[r2SCAN+rVV10] pristine Ru(0001), inhibitor layer of butylsilane (bound by SiH3(nBu) → SiC4H10* + H2), A = 1.57 nm² per cell (remark: this method missed its lab check on layers' densities and losses; some protons have moved): saturation coverage (until sites run out or further molecules gain over 2.0 eV less than the first) = 6.3 molecules per nm²
[DFT-HSE06] zinc oxide, oxygen divacancy, charge +1, spin 1/2, about C1 symmetry, nucleus: Zn with 3 O at 1.95 to 1.97 Å, 5.58 Å from the atom with the most spin (remark: this charge is never the stable one; the isotropic part lacks core polarization): principal ⁶⁷Zn hyperfine value (smallest in size) = 32.9 MHz, principal ⁶⁷Zn hyperfine value (middle in size) = 33.0 MHz, principal ⁶⁷Zn hyperfine value (largest in size) = 37.5 MHz
[DFT-r2SCAN] aluminum nitride, substitutional Be impurity at the Al site complexed with a substitutional Mg impurity at the Al site, q = 0, point group C1: mean distance from Be to 3 N neighbours (for the defect's Be) = 1.698 Å, net spin moment = 2 μB
[PBE0-D3(BJ)//ωB97X-D3(BJ)] gaseous W(OH)3⁻, triplet, anion of: trihydroxotungsten (remark: the singlet is spin-contaminated, so the true gap is probably about twice this): electronic energy of the singlet relative to the triplet = 0.43 eV
[r2SCAN+rVV10] InF₃(01-12), ligand transfer F* + SiCl2(CH3)2 → Cl* + SiFCl(CH3)2, which hands Cl to a top In atom (originally bonded to 6 F), surface area of 1.17 nm² per cell (remark: this method missed its lab check on barriers): activation barrier (from the adsorbed state) = 0.24 eV, transition-state energy (relative to the separated reactants) = -0.28 eV, reverse barrier (from the adsorbed products) = 0.95 eV, overall barrier (largest rise from any state to a later one, desorption included) = 0.44 eV
[DFT-r2SCAN] a-InGaZnO (In:Ga:Zn = 1:3:2), Zn atom (neighbours O at 1.92, 1.96 and 1.98 Å; H at 1.76 Å; nearest metal Ga at 2.96 Å; 1.76 Å from the defect) at interstitial H (charge -1; as H on metal; nearest metals Zn at 1.8 Å, In at 1.8 Å, Ga at 2.6 Å, Zn at 2.9 Å and Zn at 3.0 Å) (remark: such values missed their lab check; a learned potential made the glass; usually not the lowest form at this charge): quadrupole coupling C_Q of ⁶⁷Zn = 29.2 MHz, field-gradient asymmetry η = 0.58
[r2SCAN+rVV10//rev-vdW-DF2] Al(C₂H₅)₃* → Al(C₂H₅)₂* + C₂H₅* on acac-precovered, Al-terminated θ-CuAl₂(001) (2.2 acac/nm²), 1.83 nm² cell, acac: acetylacetonate (remark: the same calculation in rev-vdW-DF2 missed its lab check on clean surfaces' barriers; the surface itself rearranges; the layer rearranges into a higher form than its reference, and a lower one may exist; the layer has a lower arrangement that the search missed; only an estimate, as no saddle converged): activation barrier from the adsorbed reactant = 0.43 eV
[PBE0-D3(BJ)//ωB97X-D3(BJ)] gaseous GeH2(AsH3), name: (arsine)dihydridogermanium (remark: not checked against measurements): vertical ionization energy = 8.23 eV, adiabatic ionization energy = 7.58 eV, adiabatic electron affinity (the anion is rearranged) = 0.77 eV, anion vertical detachment energy (the anion is rearranged) = 1.94 eV